First-principles data

Compound; Symmetry; Case; Functional; Result
Si11C; P3m1; -; r²SCAN; atomic volume 18.5 Å³ per atom
SnSi3; P-4m2; at 1 GPa; vdW-DF-C09; theoretical min. direct gap 0.460 eV